We ran TASK on Sb on Si's site near the interface of SiO2 on Si0.75Ge0.25(001) strained to Si (layer: amorphous SiO2, distance from interface 1: 1.7 Å, bonded atoms: 4 O) (remark: one site in one model; includes a wider rearrangement of the stack; the same calculation in HSE06 missed its lab check) and found that its effective correlation energy U (negative for negative-U behavior), charge state 0 is 0.66 eV. When C on N's site next to C on N's site in wurtzite AlN (P63mc) (charge -1, spin 1/2, about Cs symmetry) is calculated with PBEsol on HSE06 geometries, the total spin population on the Al atoms is 0.16 electrons, the total spin population on the C atoms is 0.69 electrons and the total spin population on the N atoms is 0.15 electrons. When a free-standing (100) slab of polar orthorhombic (Pca21) HfO2 with 6 cation layers (c-axis polarization, 4 H2O added to each side of the slab, in-plane cell area 25 Å²) is calculated with PBEsol on r2SCAN+rVV10 geometries (remark: the same calculation in r2SCAN+rVV10 missed its lab check; the bare film is only metastable), the binding energy per adsorbed H2O relative to the pristine film (negative for favorable binding) is -1.074 eV. We ran PBE0-D3(BJ) on r2SCAN+rVV10 geometries on one H2 molecule in amorphous HfAl2O5 (at one cell's lowest site, centred 2.3 Å from the nearest atom of the undisturbed glass, closest contact H to O 2.27 Å) (remark: not checked against measurements; a learned potential made the glass; for the intact gas, which may also react with the glass) and found that its incorporation energy relative to the isolated gas species (negative if bound) is 0.19 eV. When a slab model of the orthorhombic Pbcn ZrO2 (011) surface (free-standing, 8 cation layers) (Miller indices referred to a 5.0 × 5.6 × 5.2 Å cell, clean surface) is calculated with HSE06 on r2SCAN+rVV10 geometries (remark: not checked against measurements; the Pbcn crystal isn't quite a minimum; it may have no barrier to the lower form; only metastable; the k-mesh can miss a band edge), the χ (mean of both faces) is 1.44 eV. When migration of the Ga interstitial in hexagonal TiB2 (titanium diboride) (P6/mmm, No. 191) is calculated with PBEsol on r2SCAN geometries (remark: not checked against measurements), the migration energy in the (001) plane is 2.89 eV, the barrier to long-range 3D migration is 3.06 eV, the energy of the true interstitial relative to the lowest-energy configuration, in which it occupies a host site is 2.55 eV and the migration barrier for purely interstitial diffusion, without occupying a host lattice site is 0.34 eV. We ran HISS on F on O's site in amorphous In-Ga-Zn oxide (In:Ga:Zn = 1:2:1) (at an O site originally bonded to Zn at 1.93 Å, Zn at 1.94 Å, Zn at 2.01 Å, Ga at 2.02 Å) (remark: a learned potential made the glass; not checked against measurements; one site in one model) and found that its Fermi level, counted upwards from the conduction band minimum, at which the ion takes two electrons and parts into a neutral O vacancy and a distant ion (charge +1) is 0.46 eV. We ran r2SCAN on Sn solute in orthorhombic RhSi (rhodium silicide) (Pnma, No. 62) (element-rich limits at μi = μi(pure element) or where a vacancy formation energy reaches zero, other compounds neglected) (remark: this method missed its lab check) and found that its Q (V_Si mechanism, equilibrium, Rh-rich, from the most stable site) is 2.46 eV and its equilibrium activation energy for diffusion by the Si vacancy mechanism, relative to its most stable site (Si-rich limit) is 4.15 eV. We ran PBEsol on HSE06 geometries on Mn on Ga's site in beta-Ga2O3 (C2/m) (charge -1, spin 5/2, on the Ga site with 6 O at a mean 2.00 Å, about Cs symmetry, nucleus: Ga with 4 O at 1.80 to 1.87 Å, 3.27 Å from the atom with the most spin, mean of 2 alike) (remark: the isotropic part lacks core polarization) and found that its isotropic hyperfine parameter a(⁶⁹Ga) is 11.0 MHz and its anisotropic part (A∥ − a_iso)/2 of the ⁶⁹Ga hyperfine interaction is 0.44 MHz. We ran r2SCAN on Li on Zn's site next to Li on Zn's site in InGaZnO4 (P2/m) (with its cations ordered, net spin 1 μB at charge -1 and 0 μB at charge -2) (remark: the pair isn't bound at some charges; from an extrapolated curve; such values missed their lab check) and found that its Franck–Condon shift dFC in charge state -1, from the geometry of charge state -2 is 1.00 eV and its SHR in charge state -1, from the geometry of charge state -2 is 41. We ran rev-vdW-DF2 with HSE06 band edges on a Ti atom occupying a Cd lattice site in zinc-blende cadmium telluride (atoms exchanged with reservoirs of the pure elements) (remark: not checked against measurements) and found that its formation energy ΔEf with the Fermi level at the center of the bandgap is 0.34 eV and its favored charge state for the Fermi level at the gap center is 1 e. We ran HSE06 on a Mo interstitial defect in wurtzite gallium nitride (charge +2, spin 1, about Cs symmetry, nucleus: Ga with 4 N at 1.91 to 1.99 Å, 3.87 Å from the atom with the most spin, mean of 2 alike) (remark: the isotropic part lacks core polarization) and found that its isotropic hyperfine parameter a(⁶⁹Ga) is 6.13 MHz and its anisotropic part (A∥ − a_iso)/2 of the ⁶⁹Ga hyperfine interaction is 0.56 MHz. When a Zn atom (bonded to 4 O and 1 H; to 4 O without the defect; 1.77 Å from the defect) at two interstitial H from a split H2 (charge 0; as one H on metal and a hydroxyl; the metals nearest to either H are Zn at 1.7 Å, Zn at 1.8 Å, In at 2.7 Å, Zn at 2.7 Å and Zn at 2.7 Å) in non-crystalline In–Ga–Zn oxide with [In]:[Ga]:[Zn] = 5:1:6 is calculated with LAK on r2SCAN geometries (remark: such values missed their lab check; a learned potential made the glass; the sign means little, as η is near 1), the QCC C_Q for Zn-67 is -7.2 MHz. When the H adatom on the (111) surface of cubic Co (cobalt) (Fm-3m, No. 225) (H at the B step of unreconstructed (332) (terrace width 11.3 Å, close-packed step with triangular microfacet), hcp threefold hollow, one H every 7.3 Å along the step, bound to 2 terrace Co and 1 upper-edge Co) is calculated with RPBE on rescaled PBEsol geometries, the H magnetic moment is 0.0 μ_B. When the Si-terminated C49-TiSi2(021) surface with one Si atom of its top plane replaced by Mg (setting with a < c < b) is calculated with RPBE on rescaled rev-vdW-DF2 geometries (remark: the same calculation in rev-vdW-DF2 missed its lab check on pure metals; the real surface would probably be partly covered by its own adatoms; metastable, as the impurity lies lower away from the site), the formation energy of substitutional Mg on the Si site (referenced to the elemental solids) is 0.16 eV and the segregation energy E_seg with respect to the same type of site at a depth of 5.4 Å (negative if this site is favoured) is -1.11 eV. We ran PW6B95-D3(BJ)//ωB97X-D3(BJ) on the gas-phase ligand exchange PtH(CH3)(cod) + SiH4 → PtH2(cod) + SiH3CH3 (cod: 1,5-cyclooctadiene) (remark: not checked against measurements) and found that its enthalpy change at 298 K from the separated reactants to the singlet activated complex of step 1 of 2 is 45.3 kJ mol⁻¹.